{"formula": "Sn2PN3", "sg": "P21", "xc": "r2SCAN meta-GGA", "average Sn-site bond length (3 nearest neighbors) [Å]": 2.253}
{"formula": "Sn4Au2La3", "sg": "C2/m", "xc": "r2SCAN meta-GGA", "average Sn-site bond length (3 nearest neighbors) [Å]": 2.780}
{"formula": "ordered FeSn1.25Si0.75", "sg": "C2", "xc": "DFT (PBEsol)", "average Sn-site bond length (3 nearest neighbors) [Å]": 2.480}
{"formula": "SnRuLaSi", "sg": "P21/m", "xc": "r2SCAN meta-GGA", "average Sn-site bond length (3 nearest neighbors) [Å]": 2.793}
{"formula": "Ga2AlSn6N3", "sg": "C2/m", "xc": "r2SCAN meta-GGA", "average Sn-site bond length (3 nearest neighbors) [Å]": 2.391}
{"formula": "La3YAu4Sn4", "sg": "C2/m", "xc": "r2SCAN meta-GGA", "average Sn-site bond length (3 nearest neighbors) [Å]": 2.726}